DFT results

Calculations on the reaction [C5H6O2]H* + Hf(NMe2)4 → [C5H6O2]Hf(NMe2)3* + HNMe2 (Hf(NMe2)4 = tetrakis(dimethylamido)hafnium) at a full inhibitor layer of acetylacetone (enol) (bound by Hacac → C5H7O2* + ½ H2; 2.4 per nm²) on clean Pt(111) (supercell area 1.67 nm², p_gas = 10 Pa) with transition-state theory on r2SCAN+rVV10 (remark: not checked against measurements; with estimated vibrations) yield a log10 of the rate constant of desorption of the gaseous product in s⁻¹ (250 °C) of 10.0 and a log10 of the reaction probability per collision (250 °C) of -2.5.
With rev-vdW-DF2//r2SCAN+rVV10, we obtain for initially unmodified, bare monoclinic HfO2(-111) in which 10.7 O per square nanometre have each given way to 2 F (simulation cell with a 1.31 nm² cross-section parallel to the surface) (remark: a rebuilt layer, which a real surface needn't reach) a shift of the vacuum level from the unmodified surface (against the potential deep in the slab) of 1.91 eV.
With ωB97M-V//r2SCAN+rVV10, we obtain for the reaction Si2H5* → SiH* + SiH4(g) (elimination from an adsorbed fragment; the group's SiH3 leaves with one of its own H atoms) at the two atoms of one dimer (Ge-Si2H5 and Ge-H) on otherwise hydrogen-covered silicon (001)-(2×1) surface (cell cross-section 2.36 nm² parallel to the surface) (remark: not checked against measurements) a reaction energy (to the separated products) of 1.99 eV, a reaction energy (to the adsorbed products, before desorption) of 1.83 eV and a desorption energy of the gaseous product of 0.16 eV.
Calculations on a neutral W-site vacancy (V_W) in WSi2 (space group I4/mmm) (chemical potentials bounded by the elemental phases or spontaneous vacancy formation, competing compounds not considered) with optB86b-vdW on r2SCAN geometries (remark: not checked against measurements; may not be converged with the cell's size) yield a formation energy (W-rich) of 2.93 eV and a formation energy (Si-rich) of 2.01 eV.
Calculations on the SOCl2⁻ + O dissociation channel of electron attachment to an isolated SO2Cl2 molecule with r2SCAN-D4//ωB97X-D3(BJ) (remark: not checked against measurements) yield a thermochemical threshold energy at 0 K of 1.50 eV.
With PBEsol ΔSCF on r2SCAN+rVV10 geometries, we obtain for a C atom (bonded to 3 H and C; C-C 1.52 Å; one of 2 alike) of intact adsorbed GaEt3 on Mo(110) slab with a p(2×1) array of O adatoms in threefold-coordinated hollows (½ monolayer) (surface coverage 0.89 nm⁻²) (remark: not checked against measurements; at best metastable, as a reacted form is lower) a core-level C 1s binding-energy shift (relative to C bonded to 3 H and C in gaseous GaEt3, after adding the adsorbate-free surface's work function) of -1.43 eV.
With DFT-PBEsol, we obtain for wurtzite GaN with La on 4.17% of the cation sites (stress-free, one quasi-random Ga46La2N48 cell, uniform polarization reversal through the layered hexagonal structure) (remark: the same calculation in r2SCAN+rVV10 missed its lab check; real films switch at far lower fields) an intrinsic coercive field from the path's steepest slope (forward) of 37.5 MV/cm and an intrinsic coercive field from the path's steepest slope (backward) of 37.5 MV/cm.
Calculations on the reaction AlH2(dmap)* → AlH(dmap)* + H* on Al/Ni-terminated NiAl(110) (dmap: 1-dimethylamino-2-propoxide) with harmonic transition-state theory on rev-vdW-DF2 (remark: this method missed its lab check on barriers) yield a log10 of the forward rate constant in s⁻¹ (200 °C) of 11.8, a log10 of the forward rate constant in s⁻¹ (300 °C) of 12.0, a log10 of the forward rate constant in s⁻¹ (400 °C) of 12.1, a log10 of the backward rate constant in s⁻¹ (300 °C, per site at unit coverages) of 10.0 and a log10 of the reaction probability per collision from the gas (300 °C) of 0.0.
Calculations on the gas-phase reaction SnCl2(OiPr)2 → SnCl(OiPr)2 + Cl with a collision-limit estimate on ωB97M-V//PBE0-D3(BJ) (remark: not checked against measurements) yield a log10 of an upper bound on the high-pressure rate constant in s⁻¹ (200 °C) of -22.3, a log10 of an upper bound on the high-pressure rate constant in s⁻¹ (300 °C) of -15.3 and a log10 of an upper bound on the high-pressure rate constant in s⁻¹ (400 °C) of -10.4.
Calculations on S incorporated on the N sublattice (S_N) in c-BN (charge +1, atom: B with 3 N at 1.53 Å and 1 S at 1.78 Å, 1.8 Å from the defect) with DFT (r2SCAN) yield a Bader charge of B (ground state) of 2.13 e and a change in the Bader charge of B (from the perfect crystal) of -0.06 e.
Calculations on polar orthorhombic (Pca21) ZrO2 with Al on 6.25% of the cation sites and compensating vacancies on 1.56% of the O sites ((111) film at -1% biaxial strain, one quasi-random Zr30Al2O63 cell, uniform polarization reversal through the tetragonal structure) with r2SCAN+rVV10 (remark: not checked against measurements; the polar phase is strongly distorted; the reversed state isn't stable) yield a barrier to reach the tetragonal phase of 5.0 meV per formula unit.
Calculations on an O atom (of a hydroxyl; neighbours Zn at 2.02 Å (which has 4 O), In at 2.21 Å (6 O), Zn at 2.27 Å (5 O); H at 0.990 Å; 0.99 Å from the defect) at interstitial H (charge +1; as a hydroxyl; nearest metals Zn at 2.4 Å, In at 2.5 Å, Zn at 2.6 Å, In at 2.6 Å and In at 2.7 Å) in non-crystalline In-Zn oxide of metal composition In:Zn = 1:1 with DFT (r2SCAN) (remark: such values missed their lab check; a learned potential made the glass; the sign means little, as η is near 1) yield a quadrupole coupling C_Q of ¹⁷O of 4.51 MHz and a field-gradient asymmetry η of 0.92.
Calculations on W on C's site in C (space group Fd-3m) (neutral, 2 unpaired electrons) with PBEsol (partly with r2SCAN force constants) + T-matrix and Boltzmann transport (remark: the same calculation in r2SCAN missed its lab check; leaves out scattering by the defect's spin or reorientation; rough, as it's largely extrapolated to long waves; from a small supercell, whose images affect the defect strongly) yield a lattice thermal conductivity at 300 K (1e21 defects/cm³) of 76.6 W/(m K).
Calculations on SrAg2Si2 (space group I4/mmm) (r2SCAN structure) with DFT (r2SCAN) yield a ballistic conductance per area (across the (001) plane) of 0.540 ×10¹⁵ S/m², a ballistic conductance per area (across the (100) plane) of 0.453 ×10¹⁵ S/m², a ballistic conductance per area (across the (110) plane) of 0.451 ×10¹⁵ S/m², a ballistic conductance per area (across the (101) plane) of 0.468 ×10¹⁵ S/m² and a ballistic conductance per area (across the (111) plane) of 0.456 ×10¹⁵ S/m².
With DFT (r2SCAN), we obtain for boron-doped wurtzite AlN (8.33% of cation sites) ((0001) thin film under +2% biaxial strain, one quasirandom Al44B4N48 supercell) (remark: the same calculation in r2SCAN+rVV10 missed its lab check) an optical permittivity perpendicular to c of 4.32 and an optical permittivity along c of 4.45.
Calculations on the reaction Si-O + HF → Si-F + H-O of one molecule with one Si-O bond in SiO2 in non-crystalline form (one bond selected for low ETS, r = 1.62 Å, CN(attacked Si) = 4 O, CN(leaving O) = 2 Si, θ(Si–O–Si) = 128°) with r2SCAN+rVV10 (remark: a learned potential made the glass) yield a zero-point correction to the energy of the molecule beside the bond before it reacts (relative to the free gas and the empty glass) of 0.07 eV and a zero-point correction to the reaction energy (from the free gas and the empty glass) of 0.11 eV.
Calculations on a full inhibitor layer of iodoethane (bound by EtI + H* → C2H5* + HI) on amorphous Si3N4 with 4.3×10¹⁴ cm⁻² NH2 and 4.3×10¹⁴ cm⁻² NH (1.16 nm² surface unit cell, packing density 5.2 molecules/nm²) with r2SCAN+rVV10 (remark: one patch of a glass that a learned potential made; the full layer is unfavourable at 200 °C and 100 Pa; the slab has a lower form; this layer may not form) yield a highest occupied level of the slab (relative to vacuum) of -4.63 eV and a lowest unoccupied level of the slab (relative to vacuum) of -0.58 eV.
With rev-vdW-DF2//r2SCAN+rVV10, we obtain for the etch step *AsH2 + *AsH → *As + AsH3(g) (AsH3 forming from AsH2 and a neighbouring AsH; once the site has reacted with 3 HF) on bare In0.5Ga0.5As(110) surface (simulation cell with a 1.46 nm² cross-section parallel to the surface) (remark: not checked against measurements; a higher saddle may lie on the way; the alloy is an ordered stand-in; the initial surface may have a lower form; the saddle covers only a later part of the step) an activation barrier of 0.78 eV.
Calculations on the aqueous oxidation of the Si-Si bond of Si(OSiH3)2(SiH3)-SiH3 (a cluster model of silicon under its native oxide) by H2O2 (1 M etchant, +3 explicit H2O, multi-step oxidation) with r2SCAN-D4/SMD//B3LYP-D4 (remark: this method missed its lab check) yield a Gibbs energy of the reactant complex relative to the separated reactants (25 °C) of 29.3 kJ/mol, a Gibbs energy of the intermediate relative to the separated reactants (adduct, 25 °C) of 59.3 kJ/mol, a Gibbs energy of the second transition state relative to the separated reactants (Si-O forms, Si-Si breaks, O-O breaks and H transfer, 25 °C) of 53.9 kJ/mol and a Gibbs energy of the product complex relative to the separated reactants (25 °C) of -511.4 kJ/mol.
With r2SCAN+rVV10, we obtain for a rearranged OH-bearing amorphous InGaZnO4 slab with 5.2 Br atoms per nm² in place of OH (simulation cell with a 1.16 nm² cross-section parallel to the surface) (remark: a rebuilt layer, which a real surface needn't reach; from a provisional projection; one patch of a glass that a learned potential made) a mean ICOHP of the intact back bonds to O before the modification (surface In bonded to 2 Br of the added atoms) of -3.37 eV and a mean ICOHP of the intact back bonds to O after the modification (surface In bonded to 2 Br of the added atoms) of -3.71 eV.
Calculations on the gas-phase reaction BMe2(dmp) → BMe2 + dmp (dmp: 3-dimethylaminopropyl) with a collision-limit estimate on PBE0-D3(BJ) (remark: not checked against measurements) yield a log10 of an upper bound on the high-pressure rate constant in s⁻¹ (200 °C) of -28.7, a log10 of an upper bound on the high-pressure rate constant in s⁻¹ (300 °C) of -19.8 and a log10 of an upper bound on the high-pressure rate constant in s⁻¹ (400 °C) of -13.5.
With HSE06 (relaxed in HSE06), we obtain for N on O's site in amorphous In-Zn oxide (In:Zn = 2:1) (at an O site originally bonded to Zn at 1.98 Å, In at 2.12 Å, In at 2.12 Å, In at 2.59 Å) (remark: a learned potential made the glass; not checked against measurements, and a related check on crystals missed; the RPA puts such levels lower in energy; one site in one model) a transition level below conduction band (+1/-1) of 0.55 eV.
With PBEsol on r2SCAN+rVV10 geometries, we obtain for rutile TiO2 with 1 Be for Ti and 2 interstitial H in 8 formula units (lowest arrangement found, stress-free, space group P1, the ideal rutile cell's axes a ≤ b) (remark: not checked against measurements; the rutile cell is partly reconstructed) a mean Born effective charge of O along a of -2.68 e, a mean Born effective charge of O along b of -2.69 e, a mean Born effective charge of O along c of -3.01 e, a mean Born effective charge of H along a of 0.68 e, a mean Born effective charge of H along b of 0.68 e and a mean Born effective charge of H along c of 0.58 e.
Calculations on the 13 non-hydroxyl O atoms (those within 4 Å of the defect) at interstitial H (charge +1; as a hydroxyl; nearest metals Zn at 2.3 Å, Ga at 2.5 Å, Zn at 2.5 Å, In at 2.6 Å and Zn at 2.9 Å) in amorphous In-Ga-Zn-O (In:Ga:Zn = 1:1:4) with DFT (r2SCAN) (remark: not checked against measurements; a learned potential made the glass; includes a lasting rearrangement of the glass; without the cell's charged background, about 0.2 eV higher per unit of positive charge) yield a mean initial-state O 1s binding-energy shift (relative to the same atoms without the defect) of 0.16 eV.